Calculated properties

| Formula | Space group | Case | Theory | Remark | Result |
|---|---|---|---|---|---|
| InNbC2 | P63mc | on the lattice of InVC2 | PBE | - | hole mass (harmonic mean over directions) 0.616 m_e |
| LaPO4 | P6222 | - | PBEsol | - | hole mass (harmonic mean over directions) 3.310 m_e |
| HfO6SnZn2 | #146 | +1.6% biaxial strain in the (11-20) plane | PBEsol | doubtful | hole mass (harmonic mean over directions) 3.863 m_e |
| C5Si4Sn | #8 | -1% uniaxial strain along [010] | GFN1-xTB (tight binding) | doubtful | hole mass (harmonic mean over directions) 0.919 m_e |
| C2HfSi | #156 | - | PBEsol | - | hole mass (harmonic mean over directions) 1.333 m_e |
| C4SiSn3 | #215 | -0.5% biaxial strain in the (001) plane | RPBE | - | hole mass (harmonic mean over directions) 0.502 m_e; energy relative to the unstrained cell 0.591 meV/atom; mean in-plane stress, positive in tension -1.248 GPa |
| KInTe2 | I4/mcm | +4.5% biaxial strain in the (110) plane | PBE | - | hole mass (harmonic mean over directions) 0.688 m_e; energy relative to the unstrained cell 15.72 meV/atom; mean in-plane stress, positive in tension 1.451 GPa |
| CaO6SrTi2 | #121 | -4.5% biaxial strain in the (001) plane | PBE | - | hole mass (harmonic mean over directions) 0.836 m_e; energy relative to the unstrained cell 49.35 meV/atom; mean in-plane stress, positive in tension -15.23 GPa |
| As4Ca3SrZn2 | #38 | - | PBEsol | doubtful: the gap is so narrow that the bands may be inverted | hole mass (harmonic mean over directions) 0.366 m_e |
| ZrSi4GeN8 | I-4 | -0.8% biaxial strain in the (001) plane | GFN1-xTB (tight binding) | doubtful | hole mass (harmonic mean over directions) 8.674 m_e |
| GaPO4 (gallium(III) phosphate) | #82 | +1.2% uniaxial strain along [110] | r2SCAN | doubtful | hole mass (harmonic mean over directions) 4.712 m_e |
| K2Te (dipotassium telluride) | #225 | - | MS2 | doubtful | hole mass (harmonic mean over directions) 8.756 m_e |
| AlAs4Ga2In | #6 | - | LDA | - | hole mass (harmonic mean over directions) 0.084 m_e |
| TiSiO4 | F-43m | - | optB88-vdW | doubtful | hole mass (harmonic mean over directions) 1.655 m_e |
| O4SiSn | #4 | - | PBE | doubtful | hole mass (harmonic mean over directions) 5.491 m_e |
| BaTiO3 | Pm-3m | on the lattice of BaZrO3 | GLLB-SC | doubtful | hole mass (harmonic mean over directions) 1.588 m_e |